First-principles data

r²SCAN gives YbSn (space group P4/mmm) a density of 9.18 g/cm³, an energy above competing phases of 13 meV/atom, a cohesive energy of 3.37 eV/atom and a states at Fermi level of 0.61 per eV per atom. GGA-PBEsol predicts that BaCu2As2 (space group I4/mmm) has a density of 6.97 g/cm³ and a states at Fermi level of 0.46 per eV per atom. r2SCAN+rVV10 gives 321 phase Nb3CAs2 a density of 7.96 g/cm³, an energy above competing phases of -16 meV/atom, a cohesive energy of 6.50 eV/atom and a states at Fermi level of 0.24 per eV per atom. r2SCAN+rVV10 predicts that In3NbTe4 (space group I-43m) has a density of 5.78 g/cm³, an energy above competing phases of 216 meV/atom and a cohesive energy of 3.33 eV/atom. r²SCAN gives Ba3AsBr3 (space group P2/m) a density of 4.13 g/cm³, an energy above competing phases of 25 meV/atom and a cohesive energy of 4.00 eV/atom. r2SCAN+rVV10 gives NaCu2S2 (space group R-3m) a density of 3.99 g/cm³, an energy above competing phases of 65 meV/atom, a cohesive energy of 3.69 eV/atom and a states at Fermi level of 0.29 per eV per atom. vdW-DF3-opt2 predicts that SnBiAsTe (space group P-3m1) has a density of 7.26 g/cm³, an energy above competing phases of 60 meV/atom and a states at Fermi level of 0.07 per eV per atom. r2SCAN+rVV10 gives Mg2ZnSb2 (space group P3m1) a density of 4.87 g/cm³, an energy above competing phases of 12 meV/atom and a cohesive energy of 2.51 eV/atom.